Simulation summary

When SnSi3O8 in R3m is calculated with optB86b-vdW, the directional harmonic mean hole mass ⟨1/m_h*⟩⁻¹ is 2.198 m_0.